According to HSE06, the C-for-Si substitution in the near-interface region of the SiO2/4H-SiC(11-20) stack (at a depth of 2.1 Å in amorphous SiO2 from interface 2, 4-fold coordinated by O) (remark: one site in one model; this method missed its lab check) has an E(+1/0) − E_V in terms of the 4H-SiC valence band edge of 1.07 eV, a +1/0 ionization level below the CBM of 4H-SiC of 2.07 eV, a (+1/0) charge transition level above the a-SiO2 VBM of 3.22 eV and a trap level (+1/0) below E_C of a-SiO2 of 4.25 eV.